Computed values

Cs2KRh(CN)6 (P21/c), electrons by r²SCAN + SOC (remark: The electrons are so heavy that they may hop rather than move in bands, which the calculation assumes) → Seebeck coefficient at 900 K and a carrier concentration of 1e+18 cm⁻³ -789 μV/K, Seebeck coefficient at 900 K and a carrier concentration of 1e+19 cm⁻³ -591 μV/K, Seebeck coefficient at 900 K and a carrier concentration of 1e+20 cm⁻³ -392 μV/K, Seebeck coefficient at 900 K and a carrier concentration of 1e+21 cm⁻³ -187 μV/K
chalcopyrite GaAlAs2 (I-42d), at 300 K by r2SCAN → lattice thermal conductivity along the a axis 40 W m-1 K-1, κ$_L$ along b 40 W m-1 K-1, κ$_{lat}$ (c axis) 39 W m-1 K-1; vs observed: Al0.5Ga0.5As (alloy, F-43m): thermal conductivity = 11 W/(m K) (alloy)
In2SnS (I-42d), electrons by r²SCAN + SOC (remark: The undoped crystal's own electrons and holes change the coefficient by 10 μV/K or more up to 10¹⁸ per cm³ at 300 K, up to 10¹⁸ at 600 K and up to 10¹⁹ at 900 K, and the second set's often at heavier doping and lower temperature too. Those values hang on the gap, and on giving electrons and holes the same relaxation time. r2SCAN can close a real gap. HSE06 gives these bands a gap of 0.25 eV) → Seebeck coefficient at 600 K and a carrier concentration of 1e+18 cm⁻³ -69 μV/K, Seebeck coefficient at 600 K and a carrier concentration of 1e+19 cm⁻³ -70 μV/K
SbBO$_3$ (#9) by r²SCAN and r²SCAN+rVV10 → maximum polar LO phonon wavenumber 1414 cm⁻¹
ZnBe2S3 (Fdd2), holes by HSE06 + SOC → Seebeck coefficient at 300 K and a carrier concentration of 1e+18 cm⁻³ 550 μV/K, Seebeck coefficient at 300 K and a carrier concentration of 1e+19 cm⁻³ 356 μV/K, Seebeck coefficient at 300 K and a carrier concentration of 1e+20 cm⁻³ 185 μV/K, Seebeck coefficient at 300 K and a carrier concentration of 1e+21 cm⁻³ 63 μV/K
YRuO$_3$ (#62) by r2SCAN → yttrium phonon band centre 176 cm⁻¹, ruthenium phonon band centre 234 cm⁻¹, oxygen phonon band centre 442 cm⁻¹
Ca2HfSnO6 (P21/c), at 300 K by r2SCAN → frequency below which phonons contribute 50% of κ$_L$ in 100 nm grains 82 cm⁻¹, frequency below which phonons contribute 90% of κ$_L$ in 100 nm grains 276 cm⁻¹
YRh$_2$B$_2$C (#139) by r2SCAN → phonon energy ħω below which 50% of the resistivity ρ(77 K) arises 15 meV
CaLaFeTaO$_6$ (#7) by r²SCAN+U → maximum phonon frequency 765 cm⁻¹, ⟨ω$_{ph}$⟩ 313 cm⁻¹, Debye temperature Θ$_D$ based on the mean phonon frequency ⟨ω⟩ 600 K, largest phonon DOS gap 62 cm⁻¹, zero-point energy (ZPE) 58.1 meV/atom, c$_v$ at 298 K 0.394 J/g·K
TiRhAs (#62) by r2SCAN → root-mean-square displacement of arsenic atoms along a at 298 K 0.067 Å, b-axis RMS displacement of As at 298 K 0.065 Å, As c-axis RMS displacement at 298 K 0.066 Å
CaPdBN (P4/nmm) by r²SCAN + SOC (remark: The undoped crystal's own electrons and holes change the coefficient by 10 μV/K or more up to 10²⁰ per cm³ at 300 K, up to 10²¹ at 600 K and up to 10²¹ at 900 K, and the second set's often at heavier doping and lower temperature too. Those values, of which some even have their sign reversed, hang on the overlap, and on giving electrons and holes the same relaxation time. r2SCAN can close a real gap. HSE06 gives these bands no gap) → relaxation-time-normalized electrical conductivity of the undoped crystal at 300 K 60 ×10¹⁸ per Ω m s, relaxation-time-normalized electrical conductivity of the undoped crystal at 600 K 74 ×10¹⁸ per Ω m s, relaxation-time-normalized electrical conductivity of the undoped crystal at 900 K 92 ×10¹⁸ per Ω m s
Bi$_2$TeSe$_2$ (#160), n-type carriers by HSE06 + SOC → Seebeck coefficient at 300 K and a carrier concentration of 1e+18 cm⁻³ -123 μV/K, Seebeck coefficient at 300 K and a carrier concentration of 1e+19 cm⁻³ -82 μV/K, Seebeck coefficient at 300 K and a carrier concentration of 1e+20 cm⁻³ -44 μV/K